First-principles data

Within PET-OMat-S (machine-learned potential), the lanthanum ruthenium cobalt silicide LaRuCoSi2 [I-4m2] is found to have an arithmetic mean of the Voigt and Reuss shear moduli of 74.58 GPa, a Hill Young's modulus EH of 185.5 GPa, a C11 of 234.6 GPa, a C12 of 106.9 GPa, a C13 of 75.67 GPa and a C33 of 144.9 GPa.

Within PET-OMat-S (machine-learned potential), the cobalt iron arsenide CoFeAs [F-43m] (remark: doubtful: the cell is unstable against strain in DFT) is found to have an arithmetic mean of the Voigt and Reuss shear moduli of 49.96 GPa, a Hill Young's modulus EH of 134.2 GPa, a C11 of 213.3 GPa, a C12 of 107.5 GPa, a C44 of 48.10 GPa and a Poisson's ratio from the Hill-averaged bulk and shear moduli of 0.343.

CaAl2Bi2 intermetallic [P63/mmc] was studied in GGA-PBEsol, where its arithmetic mean of the Voigt and Reuss shear moduli equals 23.38 GPa, its Hill Young's modulus EH equals 59.10 GPa, its C11 equals 75.90 GPa, its C12 equals 27.40 GPa, its C13 equals 25.67 GPa and its C33 equals 66.86 GPa.

TiTaAl intermetallic [P63/mmc] was studied in EAM (force field), where its arithmetic mean of the Voigt and Reuss shear moduli equals 26.52 GPa, its Hill Young's modulus EH equals 73.80 GPa, its C11 equals 157.9 GPa, its C12 equals 94.28 GPa, its C13 equals 70.58 GPa and its C33 equals 236.7 GPa.

ThSnS3 [P21/m] was studied in MACE-MPA-0 (machine-learned potential), where its arithmetic mean of the Voigt and Reuss shear moduli equals 26.94 GPa, its Hill Young's modulus EH equals 66.86 GPa, its Poisson's ratio from the Hill-averaged bulk and shear moduli equals 0.241, its longitudinal sound speed in the polycrystalline material equals 3.646 km/s, its S-wave velocity of the polycrystalline material equals 2.131 km/s and its θD from elastic constants equals 240.6 K.

Within PET-OMat-S+D3(BJ) (machine-learned potential), AuS2Cl [C2221] is found to have an arithmetic mean of the Voigt and Reuss shear moduli of 8.15 GPa, a Hill Young's modulus EH of 21.38 GPa and a Poisson's ratio from the Hill-averaged bulk and shear moduli of 0.312.

Within r²SCAN+rVV10, CaMgPF [P4/nmm] is found to have an arithmetic mean of the Voigt and Reuss shear moduli of 33.22 GPa, a Hill Young's modulus EH of 84.84 GPa, a C11 of 139.7 GPa, a C12 of 21.41 GPa and a C13 of 39.68 GPa.

Pd5Ag4 intermetallic [C2/m] was studied in EAM (force field), where its arithmetic mean of the Voigt and Reuss shear moduli equals 39.43 GPa, its Hill Young's modulus EH equals 108.8 GPa, its Poisson's ratio from the Hill-averaged bulk and shear moduli equals 0.379, its longitudinal sound speed in the polycrystalline material equals 4.214 km/s, its S-wave velocity of the polycrystalline material equals 1.858 km/s and its θD from elastic constants equals 250.1 K.

the chromium nickel silicide CrNi6Si [P4/mmm] was studied in MACE-MPA-0 (machine-learned potential), where its arithmetic mean of the Voigt and Reuss shear moduli equals 97.60 GPa, its Hill Young's modulus EH equals 251.8 GPa, its C11 equals 292.2 GPa, its C12 equals 149.3 GPa, its C13 equals 159.8 GPa and its C33 equals 276.9 GPa.

MgRuGa [Amm2] was studied in PET-MAD-S 1.6 (machine-learned potential), where its arithmetic mean of the Voigt and Reuss shear moduli equals 70.14 GPa, its Hill Young's modulus EH equals 176.4 GPa, its Poisson's ratio from the Hill-averaged bulk and shear moduli equals 0.257, its longitudinal sound speed in the polycrystalline material equals 5.413 km/s, its S-wave velocity of the polycrystalline material equals 3.094 km/s and its θD from elastic constants equals 417.5 K.

the bismuth tantalum sulfide BiTaS4 [P2/m] was studied in rVV10, where its arithmetic mean of the Voigt and Reuss shear moduli equals 23.77 GPa, its Hill Young's modulus EH equals 58.72 GPa and its Poisson's ratio from the Hill-averaged bulk and shear moduli equals 0.235.

Within PET-OMAD-S (machine-learned potential), the magnesium beryllium selenide MgBe3Se4 [P-43m] is found to have an arithmetic mean of the Voigt and Reuss shear moduli of 34.85 GPa, a Hill Young's modulus EH of 89.08 GPa, a C11 of 101.0 GPa, a C12 of 49.79 GPa, a C44 of 42.87 GPa and a Poisson's ratio from the Hill-averaged bulk and shear moduli of 0.278.

ordered Pb3Si0.5Ge0.5O [P4/mmm] was studied in GGA-PBEsol, where its arithmetic mean of the Voigt and Reuss shear moduli equals 22.22 GPa, its Hill Young's modulus EH equals 59.68 GPa, its C11 equals 114.4 GPa, its C12 equals 38.84 GPa, its C13 equals 37.41 GPa and its C33 equals 112.8 GPa.

Cs2NaGaBr6 [Fm-3m] (on the lattice of Cs2NaInBr6) was studied in BEEF-vdW, where its arithmetic mean of the Voigt and Reuss shear moduli equals 7.37 GPa, its Hill Young's modulus EH equals 18.31 GPa, its C11 equals 20.13 GPa, its C12 equals 7.70 GPa and its C44 equals 8.26 GPa.

V6NiBi2 intermetallic [P-62m] was studied in PET-OMat-S (machine-learned potential), where its arithmetic mean of the Voigt and Reuss shear moduli equals 33.33 GPa, its Hill Young's modulus EH equals 90.28 GPa, its C11 equals 151.6 GPa, its C12 equals 105.5 GPa, its C13 equals 60.68 GPa and its C33 equals 175.0 GPa.

BaMgAu2Zn intermetallic [C2] was studied in PET-OMat-S (machine-learned potential), where its arithmetic mean of the Voigt and Reuss shear moduli equals 13.79 GPa, its Hill Young's modulus EH equals 37.69 GPa, its highest Γ-point phonon frequency of the simulation cell equals 255.3 cm^-1, its total energy with respect to the I-4m2-ordered phase equals 5.696 meV per atom, its Poisson's ratio from the Hill-averaged bulk and shear moduli equals 0.367 and its longitudinal sound speed in the polycrystalline material equals 2.807 km/s.